Calculated properties

## mono-Cl-terminated Si(100)-(2×1) (one Cl bonded to each dimer atom), etch step (*Si)2(*SiCl)SiCl + Cl2(g) → (*Si)(*SiCl)SiCl2 + *SiCl (Cl2 breaking the Si-Si back bond), 1.18 nm² surface cell
r²SCAN+rVV10 results
length of the new Si-Cl bond in the product (shorter of two): 2.08 Å
length of the new Si-Cl bond in the product (longer of two): 2.12 Å